First-principles data

formula, space group, theory, remark, result
MgHg2Se2S, "Cmc21, #36", r²SCAN and r²SCAN+rVV10, signs depend on the cell's orientation, ions' part of the Pockels coefficient (r33) -8.17 pm/V; ions' part of the Pockels coefficient (r23) 3.55 pm/V; ions' part of the Pockels coefficient (r42) 2.54 pm/V; ions' part of the Pockels coefficient (r13) 2.47 pm/V; ions' part of the Pockels coefficient (r51) 1.63 pm/V
BiTeCl, P63mc, r²SCAN and r²SCAN+rVV10, signs depend on the cell's orientation, ions' part of the Pockels coefficient (r51) -5.78 pm/V; ions' part of the Pockels coefficient (r33) 6.76 pm/V; ions' part of the Pockels coefficient (r13) 0.45 pm/V